Calculated properties

| Crystal | Symmetry | Method | Hill shear modulus [GPa] | E_VRH [GPa] | C11 [GPa] | C12 [GPa] | C13 [GPa] | C33 [GPa] |
|---|---|---|---|---|---|---|---|---|
| In2Al2AsSb3 | R3m | PBEsol | 24.44 | 63.04 | 84.92 | 33.74 | 28.73 | 97.56 |